{"compound": "Sb on InAs(001)", "method": "r2SCAN with HSE06 band edges", "remark": "this method failed a lab check: a barrier's change between two contacts on one III–V crystal; this method failed a lab check: a barrier's change between two nitrides or other such compounds on Si or Ge", "n-type Schottky barrier height [eV]": -0.51, "p-type Schottky barrier height [eV]": 0.76}
{"compound": "NiSi2/Ge(110) interface", "method": "r2SCAN with HSE06 band edges", "n-type Schottky barrier height [eV]": 0.48, "p-type Schottky barrier height [eV]": 0.17}
{"compound": "Rh2Sn on SiGe(001)", "method": "r2SCAN with HSE06 band edges", "remark": "this method failed its lab check", "n-type Schottky barrier height [eV]": 0.76, "p-type Schottky barrier height [eV]": 0.27}
{"compound": "ScS(100) (Fm-3m) on top of SiSe2(010) (Ibam)", "method": "r2SCAN+rVV10 with HSE06 band edges", "remark": "this method failed a lab check: a barrier's change between two metals on one substrate", "n-type Schottky barrier height [eV]": 0.25, "p-type Schottky barrier height [eV]": 2.40}